Computed values

According to r2SCAN, a Si dangling bond (backed by three N) with added H near the interface of SiO2 on Si3N4 (model 2) (2.4 Å into the amorphous Si3N4 from interface 2) (remark: one site in one model; this method missed its lab check) has a Si–H separation at charge state 0 of 1.475 angstrom, a harmonic Si–H stretching wavenumber in charge state 0 of 2251 1/cm, an anharmonic Si-H stretch wavenumber, charge state 0 of 2184 1/cm, a harmonic Si-D bond-stretching wavenumber, charge state q = 0 of 1620 1/cm and an anharmonic stretch wavenumber of the Si-D bond, charge 0 of 1585 1/cm. At the r2SCAN level, a Si vacancy with added 2 H near the interface of Si3N4 on Si(001) (3.8 Å into the Si from interface 1) (remark: one site in one model; this method missed its lab check) shows a Si–H separation at charge state 0 of 1.479 angstrom, a harmonic Si–H stretching wavenumber in charge state 0 of 2225 1/cm, an anharmonic Si-H stretch wavenumber, charge state 0 of 2144 1/cm, a harmonic Si-D bond-stretching wavenumber, charge state q = 0 of 1601 1/cm and an anharmonic stretch wavenumber of the Si-D bond, charge 0 of 1559 1/cm.